Computed values

- CrNi5Zn4 [P4/mmm], (110) surface, 5.5 Å film: HSE06 theoretical band gap 0.00 eV